DFT results

When CoH(PF3)4 on Co/Si-terminated CoSi(100) with 2.6 preadsorbed PF3 per nm² (slab cell with a surface area of 1.56 nm²) is calculated with rev-vdW-DF2, the largest Co-P bond length inside the adsorbate is 2.08 Å, the largest F-P bond length inside the adsorbate is 1.59 Å and the internal Co-H bond length of the adsorbate is 1.51 Å.